Calculated properties

1. Pca2₁ ZrO<sub>2</sub> with 6.25% Ba on cation sites, compensated by vacancies on 3.12% of O sites, unstressed, one Zr<sub>30</sub>Ba<sub>2</sub>O<sub>62</sub> SQS, +P to −P along the lowest unconstrained path located, 32 f.u. switched: r²SCAN+rVV10 volume per cation at the transition state 34.21 Å^3, calculated energy gap (at the transition state) 4.16 eV
2. Pca2₁ ZrO<sub>2</sub> with 6.25% Bi on cation sites, compensated by vacancies on 1.56% of O sites, zero stress, single Zr<sub>30</sub>Bi<sub>2</sub>O<sub>63</sub> SQS, homogeneous polarization switching via Pbcm, O ions crossing the cation planes: r²SCAN+rVV10 volume per cation at the transition state 33.60 Å^3, calculated energy gap (at the transition state) 2.94 eV
3. polar orthorhombic (Pca21) Hf0.5Zr0.5O2 with Y on 6.25% of the cation sites, compensating vacancies on 1.56% of the O sites and uncompensated vacancies on 3.12% of the O sites, stress-free, one quasi-random Hf15Zr15Y2O61 cell, lowest unconstrained path found for polarization reversal in 32 formula units: r²SCAN+rVV10 (remark: the saddle is unconfirmed) volume per cation at the transition state 33.70 Å^3, calculated energy gap (at the transition state) 1.44 eV
4. polar orthorhombic (Pca21) ZrO2 with Ge on 6.25% of the cation sites, with the dopants filling adjacent cation planes in turn, normal to the polar phase's b axis, stress-free, Zr30Ge2O64 cell, uniform polarization reversal through the tetragonal structure: r²SCAN+rVV10 volume per cation at the transition state 33.91 Å^3, calculated energy gap (at the transition state) 4.48 eV
5. t-phase HfO<sub>2</sub> (P42/nmc) with 3.12% Ba (cation-site basis) and 1.56% compensating O vacancies (O-site basis), epitaxially strained to the (111) plane of the polar phase at +3% biaxial strain, in its own lowest-energy orientation, single Hf<sub>31</sub>BaO<sub>63</sub> SQS: r²SCAN+rVV10 (remark: the tetragonal cell is distorted, and is tetragonal only on average) crystal volume per cation-sublattice site 34.34 Å^3, (σ<sub>xx</sub> + σ<sub>yy</sub>)/2 with z along the plane normal, tensile positive 3.9 GPa
6. antipolar orthorhombic (Pbca) Hf<sub>0.5</sub>Zr<sub>0.5</sub>O<sub>2</sub> doped with 18.8 cat.% Al, charge-compensated by oxygen vacancies on 4.69% of the O sites, σ = 0, single SQS configuration, Hf<sub>13</sub>Zr<sub>13</sub>Al<sub>6</sub>O<sub>61</sub>: r²SCAN+rVV10 crystal volume per cation-sublattice site 32.24 Å^3
7. orthorhombic Pca2₁ Hf<sub>0.5</sub>Zr<sub>0.5</sub>O<sub>2</sub>, stress-free boundary conditions, one quasirandom Hf<sub>16</sub>Zr<sub>16</sub>O<sub>64</sub> simulation cell, whole-cell polarization switching that swaps polar and spacer layers: r²SCAN+rVV10 (remark: another path to the same state is lower) volume per cation at the transition state 35.76 Å^3, calculated energy gap (at the transition state) 5.22 eV
8. Pca2₁ Hf<sub>0.5</sub>Zr<sub>0.5</sub>O<sub>2</sub> with 6.25% La on cation sites, compensated by vacancies on 1.56% of O sites, unstressed, one Hf<sub>15</sub>Zr<sub>15</sub>La<sub>2</sub>O<sub>63</sub> SQS, +P to −P along the lowest unconstrained path located, 32 f.u. switched: r²SCAN+rVV10 volume per cation at the transition state 33.79 Å^3, calculated energy gap (at the transition state) 4.13 eV
9. rock salt AlN with Lu on 4.17% of the cation sites, stress-free, one quasi-random Al46Lu2N48 cell: r²SCAN+rVV10 crystal volume per cation-sublattice site 16.91 Å^3
10. AlN:La (16.7 cat%), layered hexagonal structure with the layers fixed flat, Al<sub>40</sub>La<sub>8</sub>N<sub>48</sub> SQS supercell, one configuration, coherent with wurtzite (0001) at 0% biaxial strain: r²SCAN+rVV10 crystal volume per cation-sublattice site 23.72 Å^3, c/a ratio 1.603, (σ<sub>xx</sub> + σ<sub>yy</sub>)/2 with z along the plane normal, tensile positive -11.0 GPa
11. Pca2₁ ZrO<sub>2</sub> with 6.25% Sc on cation sites, compensated by vacancies on 1.56% of O sites, (001) film, biaxial strain ε = +3%, one quasi-random cation arrangement in a Zr<sub>30</sub>Sc<sub>2</sub>O<sub>63</sub> cell: r²SCAN+rVV10 crystal volume per cation-sublattice site 35.38 Å^3, average anion off-centring along the polar direction, relative to the fluorite sites 0.230 Å, (σ<sub>xx</sub> + σ<sub>yy</sub>)/2 with z along the plane normal, tensile positive 10.7 GPa
12. polar orthorhombic (Pca21) HfO<sub>2</sub> with Al on 3.12% of the cation sites and Ta on 3.12% of the cation sites, stress-free boundary conditions, one quasirandom Hf<sub>30</sub>AlTaO<sub>64</sub> simulation cell, whole-cell polarization switching that swaps polar and spacer layers: r²SCAN+rVV10 volume per cation at the transition state 34.81 Å^3, calculated energy gap (at the transition state) 4.63 eV
13. Pca2₁ ZrO<sub>2</sub> with 3.12% Sr on cation sites, compensated by vacancies on 1.56% of O sites, biaxially strained (-2%) (001) film, single Zr<sub>31</sub>SrO<sub>63</sub> SQS, coherent polarization reversal, O-crossing path through Pbcm (cation planes traversed): r²SCAN+rVV10 volume per cation at the transition state 32.99 Å^3, calculated energy gap (at the transition state) 3.72 eV
14. anion-doped polar o-HfO<sub>2</sub> with 3.12% of the anion sites occupied by N and 1.56% of the O sites vacant as charge compensation, stress-free conditions, Hf<sub>32</sub>O<sub>61</sub>N<sub>2</sub> computational cell, concerted polarization reversal of the whole cell via the tetragonal state: r²SCAN+rVV10 volume per cation at the transition state 33.12 Å^3, calculated energy gap (at the transition state) 4.06 eV
15. polar orthorhombic (Pca21) ZrO2 with Gd on 6.25% of the cation sites and compensating vacancies on 1.56% of the O sites, (001) film at +1% biaxial strain, one quasi-random Zr30Gd2O63 cell, uniform polarization reversal with oxygen crossing the cation planes, through Pbcm: r²SCAN+rVV10 (remark: 4f levels left out) volume per cation at the transition state 33.85 Å^3, calculated energy gap (at the transition state) 3.43 eV
16. monoclinic P21/c Hf<sub>0.5</sub>Zr<sub>0.5</sub>O<sub>2</sub> with 6.25% cation-site Gd doping and 1.56% of O sites vacant for charge compensation, epitaxially strained to the (001) plane of the polar phase at -1% biaxial strain, in its own lowest-energy orientation, single Hf<sub>15</sub>Zr<sub>15</sub>Gd<sub>2</sub>O<sub>63</sub> SQS: r²SCAN+rVV10 crystal volume per cation-sublattice site 34.55 Å^3, (σ<sub>xx</sub> + σ<sub>yy</sub>)/2 with z along the plane normal, tensile positive -5.4 GPa
17. layered hexagonal (held flat) AlN with Sc on 25% of the cation sites, clamped to the wurtzite phase's (0001) plane at -2% biaxial strain, one quasi-random Al36Sc12N48 cell: r²SCAN+rVV10 crystal volume per cation-sublattice site 19.70 Å^3, c/a ratio 1.448, (σ<sub>xx</sub> + σ<sub>yy</sub>)/2 with z along the plane normal, tensile positive -42.9 GPa
18. AlN:Mg,Ta (25 and 12.5 cat%, respectively), layered hexagonal structure with the layers fixed flat, Al<sub>30</sub>Mg<sub>12</sub>Ta<sub>6</sub>N<sub>48</sub> SQS supercell, one configuration, coherent with wurtzite (0001) at 0% biaxial strain: r²SCAN+rVV10 crystal volume per cation-sublattice site 20.01 Å^3, c/a ratio 1.388, (σ<sub>xx</sub> + σ<sub>yy</sub>)/2 with z along the plane normal, tensile positive -27.0 GPa
19. t-phase Hf<sub>0.5</sub>Zr<sub>0.5</sub>O<sub>2</sub> (P42/nmc) with 3.12% Ba (cation-site basis) and 1.56% compensating O vacancies (O-site basis), epitaxially strained to the (111) plane of the polar phase at +3% biaxial strain, in its own lowest-energy orientation, single Zr<sub>16</sub>Hf<sub>15</sub>BaO<sub>63</sub> SQS: r²SCAN+rVV10 (remark: the tetragonal cell is distorted, and is tetragonal only on average) crystal volume per cation-sublattice site 34.70 Å^3, (σ<sub>xx</sub> + σ<sub>yy</sub>)/2 with z along the plane normal, tensile positive 5.9 GPa
20. wurtzite AlN alloyed with B at 16.7% of the cation sites, (0001) film, biaxial strain ε = -2%, one quasi-random cation arrangement in an Al<sub>40</sub>B<sub>8</sub>N<sub>48</sub> cell: r²SCAN+rVV10 crystal volume per cation-sublattice site 18.57 Å^3, c/a ratio 1.657, average internal structural parameter u 0.3772, (σ<sub>xx</sub> + σ<sub>yy</sub>)/2 with z along the plane normal, tensile positive -11.2 GPa
21. wurtzite-type Al<sub>0.67</sub>Sc<sub>0.33</sub>N containing Hf at 6.25% of cation sites and charge-balancing cation vacancies at 2.08% of cation sites, unstressed, one Al<sub>28</sub>Sc<sub>16</sub>Hf<sub>3</sub>N<sub>48</sub> SQS, +P to −P along the lowest unconstrained path located, 48 f.u. switched: r²SCAN+rVV10 volume per cation at the transition state 22.53 Å^3, lattice parameter ratio c/a of the transition-state structure 1.278, calculated energy gap (at the transition state) 1.88 eV
22. P6_3mc AlN, stress-free, lowest unconstrained path found for polarization reversal in 48 formula units: r²SCAN+rVV10 volume per cation at the transition state 21.15 Å^3, lattice parameter ratio c/a of the transition-state structure 1.615, calculated energy gap (at the transition state) 4.40 eV
23. antipolar orthorhombic (Pbca) ZrO<sub>2</sub> doped with 6.25 cat.% Sm, charge-compensated by oxygen vacancies on 1.56% of the O sites, σ = 0, single SQS configuration, Zr<sub>30</sub>Sm<sub>2</sub>O<sub>63</sub>: r²SCAN+rVV10 crystal volume per cation-sublattice site 34.15 Å^3
24. antipolar orthorhombic (Pbca) HfO<sub>2</sub> doped with 6.25 cat.% Ce, σ = 0, single SQS configuration, Hf<sub>30</sub>Ce<sub>2</sub>O<sub>64</sub>: r²SCAN+rVV10 crystal volume per cation-sublattice site 33.38 Å^3
25. polar orthorhombic (Pca21) HfO2 with Mo on 6.25% of the cation sites and compensating vacancies on 3.12% of the cation sites, stress-free, one quasi-random Hf29Mo2O64 cell, uniform polarization reversal with the polar and spacer layers swapping roles: r²SCAN+rVV10 (remark: another path to the same state is lower) volume per cation at the transition state 35.03 Å^3, calculated energy gap (at the transition state) 2.30 eV
26. Ce-doped monoclinic HfO<sub>2</sub> (P21/c) with 6.25% of cation sites substituted, epitaxially strained to the (111) plane of the polar phase at -2% biaxial strain, in its own lowest-energy orientation, single Hf<sub>30</sub>Ce<sub>2</sub>O<sub>64</sub> SQS: r²SCAN+rVV10 (remark: the monoclinic phase is strongly distorted) crystal volume per cation-sublattice site 34.53 Å^3, (σ<sub>xx</sub> + σ<sub>yy</sub>)/2 with z along the plane normal, tensile positive -3.4 GPa
27. Al<sub>0.67</sub>Sc<sub>0.33</sub>N:La (16.7 cat%), layered hexagonal structure with the layers fixed flat, Al<sub>24</sub>Sc<sub>16</sub>La<sub>8</sub>N<sub>48</sub> SQS supercell, one configuration, coherent with wurtzite (0001) at +2% biaxial strain: r²SCAN+rVV10 crystal volume per cation-sublattice site 24.81 Å^3, c/a ratio 1.353, (σ<sub>xx</sub> + σ<sub>yy</sub>)/2 with z along the plane normal, tensile positive -7.4 GPa
28. wurtzite GaN alloyed with La at 33.3% of the cation sites, (0001) film, biaxial strain ε = -1%, one quasi-random cation arrangement in a Ga<sub>32</sub>La<sub>16</sub>N<sub>48</sub> cell: r²SCAN+rVV10 crystal volume per cation-sublattice site 27.84 Å^3, c/a ratio 1.640, average internal structural parameter u 0.3758, (σ<sub>xx</sub> + σ<sub>yy</sub>)/2 with z along the plane normal, tensile positive -1.9 GPa
29. Mg/Hf co-substituted wurtzite GaN with cation-site fractions of 8.33% Mg and 8.33% Hf, cell relaxed to zero stress, single Ga<sub>40</sub>Mg<sub>4</sub>Hf<sub>4</sub>N<sub>48</sub> SQS, all units switched together via the layered hexagonal phase: r²SCAN+rVV10 volume per cation at the transition state 22.73 Å^3, lattice parameter ratio c/a of the transition-state structure 1.382, calculated energy gap (at the transition state) 1.77 eV
30. antipolar orthorhombic (Pbca) ZrO2 with Ge on 12.5% of the cation sites, with the dopants filling adjacent cation planes in turn, normal to the polar phase's b axis, stress-free, Zr28Ge4O64 cell: r²SCAN+rVV10 crystal volume per cation-sublattice site 33.08 Å^3
31. Ca/Zr co-substituted wurtzite AlN with cation-site fractions of 4.17% Ca and 4.17% Zr, cell relaxed to zero stress, single Al<sub>44</sub>Ca<sub>2</sub>Zr<sub>2</sub>N<sub>48</sub> SQS, all units switched together via the layered hexagonal phase: r²SCAN+rVV10 volume per cation at the transition state 20.47 Å^3, lattice parameter ratio c/a of the transition-state structure 1.294, calculated energy gap (at the transition state) 2.87 eV
32. Mg/Ta co-substituted wurtzite AlN with cation-site fractions of 16.7% Mg and 8.33% Ta, (0001) film, ε<sub>xx</sub> = ε<sub>yy</sub> = -3%, single SQS cell (Al<sub>36</sub>Mg<sub>8</sub>Ta<sub>4</sub>N<sub>48</sub>), lowest unconstrained switching pathway found, 48 f.u. switched: r²SCAN+rVV10 volume per cation at the transition state 21.58 Å^3, lattice parameter ratio c/a of the transition-state structure 1.698, calculated energy gap (at the transition state) 2.13 eV